Formula, System, Theory, Remark, Result
the reaction RhH(PF3)4* → RhH(PF3)3* + PF3* on Al/Rh-terminated RhAl(110), -, RPBE//rev-vdW-DF2, -, apparent activation energy relative to the gas-phase reactant 1.55 eV
non-polar orthorhombic (Pbcn) HfO2 with Si on 6.25% of the cation sites, "clamped to the polar phase's (001) plane at -1% biaxial strain, in its own lowest orientation, one quasi-random Hf30Si2O64 cell", PBEsol, not checked against measurements, shortest lattice parameter of the pseudocubic cell 4.938 Å; intermediate pseudocubic lattice parameter 5.212 Å; longest pseudocubic lattice constant 5.564 Å
gas-phase dissociation Al(acac)2 → Al(acac) + acac, acac: acetylacetonato, ωB97M-V//ωB97X-D3(BJ), not checked against measurements, bond dissociation energy (BDE) at 0 K 4.61 eV
"amorphous multicomponent oxide with In, Ga and Zn cations in a mole ratio of 4:1:1", "O atom (bonded to 3 In and 1 Zn; 2.53 Å from the defect) at interstitial H (charge +1; as a hydroxyl; nearest metals Zn at 2.4 Å, In at 2.5 Å, In at 2.6 Å, In at 2.7 Å and In at 2.7 Å)", LAK on r²SCAN geometries, such values missed their lab check; a learned potential made the glass, ¹⁷O quadrupole coupling constant (C_Q) 3.76 MHz
gaseous Ni(CO)2, name: dicarbonylnickel, ωB97M-V without VV10//ωB97X-D3(BJ), -, μ 1.11 D
amorphous InGaZnO₄, "Ga atom (neighbours O at 1.89, 1.94, 1.97 and 2.00 Å; H at 1.59 Å; nearest metal Ga at 2.79 Å; 1.59 Å from the defect) at interstitial H (charge -1; as H on metal; nearest metals Ga at 1.6 Å, Zn at 1.8 Å, Ga at 2.9 Å, In at 3.0 Å and Ga at 3.2 Å)", HSE06 on r²SCAN geometries, such values missed their lab check; a learned potential made the glass; usually not the lowest form at this charge, ⁷¹Ga C_Q 24.6 MHz; asymmetry parameter η of the electric field gradient tensor 0.67
"Ca-substituted ZnO in the layered hexagonal phase, kept flat, with Ca at 50% cation-site occupancy", "relaxed lattice parameters and positions (zero stress), one Zn₂₄Ca₂₄O₄₈ SQS, no configurational averaging", r²SCAN+rVV10, not checked against measurements, total energy difference with respect to the wurtzite phase 21.3 meV per formula unit
"Si–N bond cleavage by H2O, aided by H₂PO₄⁻(aq), in the Si(NH₂)₂F-NHSiH₃ cluster model of silicon nitride", "1 M etchant, 3 more waters treated explicitly, associative channel, distinct from the lowest-lying path found", ωB97M-V/C-PCM//B3LYP-D4, this method missed its lab check; ωB97M-V's Si-N barriers are far below those from measured etch rates, "free energy of activation ΔG_act (25 °C, max. rise from reactants or any prior minimum) 61.3 kJ mol⁻¹"